DFT results

Zr3SiGe2 (C2/c) by mBEEF (remark: doubtful: it includes the strain energy of another functional's geometry) → ΔH_mix relative to ZrSi (Cmcm) and ZrGe (Cmcm) 8.311 meV/atom